First-principles data

Within HISS, V_Ga near the interface of SiO$_2$ on polar GaN surfaces (depth 3.3 Å in GaN, interface 1 = Ga-polar (0001) GaN meeting SiO$_2$, 4 N nearest neighbours) (remark: one site in one model; the defect moves or rebonds away from this site; the same calculation in HSE06 missed its lab check) is found to have a +3/+2 CTL relative to the GaN VBM of 1.08 eV and a +2/0 CTL relative to the GaN VBM of 0.88 eV.
an N vacancy with added F near the interface of Al2O3 on GaN(0001) (6.2 Å into the GaN from interface 2, the N face, (000-1), of GaN against Al2O3) was studied in HISS (remark: one site in one model; the same calculation in HSE06 missed its lab check), where its +2/0 CTL relative to the GaN VBM equals 3.08 eV.
Within r²SCAN, interstitial O near the interface of HfO2 on GaN(0001) (5.4 Å into the GaN from interface 2, the N face, (000-1), of GaN against HfO2, bonded to 4 Ga at charge +2, bonded to 2 Ga + 1 N at charge 0) (remark: one site in one model; includes a wider rearrangement of the stack; the defect moves or rebonds away from this site; the same calculation in HSE06 missed its lab check) is found to have a +2/0 CTL relative to the GaN VBM of 0.91 eV.
an N vacancy near the interface of Al2SiO5 on GaN(0001) (6.1 Å into the GaN from interface 2, the N face, (000-1), of GaN against Al2SiO5, at a site bonded to 4 Ga) was studied in HISS (remark: one site in one model; the same calculation in HSE06 missed its lab check), where its +1/-1 CTL relative to the GaN VBM equals 3.89 eV.